Calculated properties

| Crystal | System | Functional | Remark | Result |
|---|---|---|---|---|
| slab of GaN(0001) passivated with OH on ¾ of its uppermost Ga atoms and H2O on the remaining ¼, after one-for-one replacement of OH by Br to a coverage of 8.6 Br/nm² | surface area of 1.05 nm² per cell | r²SCAN+rVV10 | a rebuilt layer, which a real surface needn't reach; the polar slab has an unscreened field; the starting surface has a lower form | mean Bader charge (added Br bonded to 1 Ga) -0.52 e; mean Br-Ga bond length (added Br bonded to 1 Ga) 2.318 Å |
| β-Si3N4(0001) terminated with 6.0 OH and 6.0 NH per nm², at an adsorbed HF coverage of 1.3 per nm² | surface area of 1.50 nm² per cell | r²SCAN+rVV10 | a rebuilt layer, which a real surface needn't reach; the starting surface has a lower form | mean Bader charge (added F bonded to 1 Si) -0.89 e; mean F-Si bond length (added F bonded to 1 Si) 1.608 Å |
| N-adsorbed Mo(211) (θ = 6.2 N/nm², initially adsorbate-free surface) | surface area of 0.97 nm² per cell | r²SCAN+rVV10 | r2SCAN+rVV10's magnetism here may be an artefact | mean Bader charge (added N bonded to 3 Mo) -1.28 e; mean N-Mo bond length (added N bonded to 3 Mo) 1.981 Å |
| initially bare α-Al2O3(1-102), after replacing 4.1 O per nm² by S | 1.22 nm² cell | r²SCAN+rVV10 | - | mean Bader charge (added S bonded to 2 Al) -1.54 e; mean S-Al bond length (added S bonded to 2 Al) 2.251 Å |
| initially bare Al(100), after adsorbing 3.1 Br per nm² | 1.27 nm² cell | r²SCAN+rVV10 | a rebuilt layer, which a real surface needn't reach | mean Bader charge (added Br bonded to 2 Al) -0.84 e; mean Br-Al bond length (added Br bonded to 2 Al) 2.516 Å |
| F-terminated Si(111) (one F per top Si atom) with 10.4 F per nm² additionally adsorbed | surface area of 1.15 nm² per cell | r²SCAN+rVV10 | a rebuilt layer, which a real surface needn't reach | mean Bader charge (added F bonded to 1 Si) -0.86 e; mean F-Si bond length (added F bonded to 1 Si) 1.583 Å |